Simulation summary

Q: What does r2SCAN, for one domain at 0 K give for CaNd2ZrN4 (Fmm2)?
A: The magnitude of the longitudinal piezoelectric coefficient d_33 along c is 10.4 pC/N.

Task: estimate the r2SCAN, for one domain at 0 K result for In2TeO6 (P321).
Answer: magnitude of the longitudinal piezoelectric coefficient d_33 along c 0.0 pC/N

Q: What does r2SCAN+U, for one domain at 0 K give for V3MoO6 (R3)?
A: The magnitude of the longitudinal piezoelectric coefficient d_33 along c is 1.4 pC/N.

Q: What does r2SCAN+U, for one domain at 0 K give for Bi2FeGaO6 (R3)?
A: The magnitude of the longitudinal piezoelectric coefficient d_33 along c is 17.8 pC/N.

Q: What does r2SCAN, for one domain at 0 K give for BaSr3Zr4O12 (Pm)?
A: The magnitude of the longitudinal piezoelectric coefficient d_33 along c is 1.9 pC/N.

Q: What does r2SCAN, for one domain at 0 K give for Cu2ZnSiSe2S2 (Pmn21)?
A: The magnitude of the longitudinal piezoelectric coefficient d_33 along c is 1.6 pC/N.

Q: What does r2SCAN, for one domain at 0 K give for Ag2ZnGeS4 (Pmn21)?
A: The magnitude of the longitudinal piezoelectric coefficient d_33 along c is 5.0 pC/N.

Task: estimate the r2SCAN+U, for one domain at 0 K result for NiAlTeO6 (Pc).
Answer: magnitude of the longitudinal piezoelectric coefficient d_33 along c 2.4 pC/N